Calculations on Se on O's site in monoclinic HfO2 in P21/c (charge +1, spin 1/2, on the O site with 3 Hf at a mean 2.08 Å, about C1 symmetry, nucleus: O with 3 Hf at 2.08 to 2.16 Å, 3.02 Å from the atom with the most spin) with DD-PBE0 on HSE06 geometries (remark: this charge is never the stable one) yield a ¹⁷O isotropic hyperfine coupling constant of -7.44 MHz, an anisotropic part b of the ¹⁷O hyperfine interaction (A∥ = a_iso + 2b) of -3.98 MHz, an eQV_zz/h at the ¹⁷O nucleus of 1.82 MHz and a Voronoi spin population of the atom of 0.028 electrons.